First-principles data

Within r2SCAN, trigonal Al2Ge2Yb (space group No. 164) (remark: doubtful) is found to have an electronic DOS in a window of about ±0.4 eV centered on the Fermi energy of 2.664 states/eV per atom.
monoclinic AlSbSe4 (space group No. 12) was studied in rVV10 (remark: doubtful: it relaxed to a cell whose proportions differ from the given one's by over 8%), where its electronic DOS in a window of about ±0.4 eV centered on the Fermi energy equals 0.498 states/eV per atom.
A neutral titanium-site vacancy in O3-type NaS2Ti (supercell size: 28 atoms) was studied in HSE06, where its electronic DOS in a window of about ±0.4 eV centered on the Fermi energy equals 0.286 states/eV per atom.
Within r2SCAN, a neutral zinc-site vacancy in tetragonal BiY5Zn2 (space group No. 140) (supercell size: 32 atoms) is found to have an electronic DOS in a window of about ±0.4 eV centered on the Fermi energy of 0.854 states/eV per atom.
Within r2SCAN+SOC, orthorhombic HfTa5W6 (space group No. 71) is found to have an electronic DOS in a window of about ±0.4 eV centered on the Fermi energy of 0.877 states/eV per atom.
Within HSE06, a germanium dopant on a chromium site in rock salt CrN (space group No. 225) (1 out of 16) (remark: not the ground state) is found to have an electronic DOS in a window of about ±0.4 eV centered on the Fermi energy of 0.073 states/eV per atom, a spin polarisation in the vicinity of the Fermi level of -19.45 %, a cell spin magnetic moment of 44.42 μ_B and a maximum local spin moment of 2.669 μ_B.
tetragonal Bi3In12Sn (space group No. 123) was studied in r2SCAN (remark: doubtful), where its electronic DOS in a window of about ±0.4 eV centered on the Fermi energy equals 0.447 states/eV per atom.
A neutral H interstitial in Mn2NiGe (space group P4/mmm) (32-atom cell) was studied in r2SCAN, where its electronic DOS in a window of about ±0.4 eV centered on the Fermi energy equals 0.615 states/eV per atom, its spin polarisation in the vicinity of the Fermi level equals -21.46 %, its cell spin magnetic moment equals 61.67 μ_B and its maximum local spin moment equals 3.770 μ_B.
Within vdW-DF3-opt2, orthorhombic BaGeLaSn (space group No. 38) is found to have an electronic DOS in a window of about ±0.4 eV centered on the Fermi energy of 0.791 states/eV per atom.
WP2 (space group C2/m) was studied in optB88-vdW, where its electronic DOS in a window of about ±0.4 eV centered on the Fermi energy equals 0.330 states/eV per atom.
An arsenic dopant on a silicon site (site 2 of 2) in monoclinic GeNi2Pt4Si2 (space group No. 6) (1 out of 8) was studied in LDA, where its electronic DOS in a window of about ±0.4 eV centered on the Fermi energy equals 0.254 states/eV per atom.
Within r2SCAN, W substituting for V (9-fold site) in MgV4O10 (space group Amm2) (1 in 12) (remark: doubtful: the average over energy may be far from the value at the Fermi level itself, and can even change the other way) is found to have an electronic DOS in a window of about ±0.4 eV centered on the Fermi energy of 0.131 states/eV per atom and a spin polarisation in the vicinity of the Fermi level of 83.13 %.